| Crystal | Space group | Functional | Result |
|---|---|---|---|
| SrZnOS | P6_3mc, hexagonal | r2SCAN | static dielectric constant κ 10 |
| Ge3Te2Se | P-3m1, trigonal | r²SCAN+rVV10 | atomic volume 25 Å3/atom |